Compound	Symmetry	System	Theory	Remark	Result
Ag₄CdGe₂S₇	Cc, #9	Te atom occupying a S lattice site (site 6 of 7), 1 in every 14 substituted	r2SCAN meta-GGA	-	substitution energy E_sub 0.6 eV
SrMgPd₂(101̄0) surface	R3̄m, #166	film 7.8 angstroms in thickness	BEEF-vdW	doubtful: it includes the strain energy of another functional's geometry	E_surf 0.9 J m⁻²
RbK₂BiI₆	R3, #146	Pb atom occupying a Bi lattice site, 1 in every 4 substituted	DFT (PBEsol)	-	net spin magnetisation per cell 1 μB; highest spin magnetic moment among all atomic sites 0.124 μB
Zr₃SnTe₈	P6₃mc, #186	neutral native Sn interstitial, supercell size: 24 atoms, reference: pure elements	rMS-RPBEl	doubtful: it includes the strain energy of another functional's geometry	E_form -1.1 eV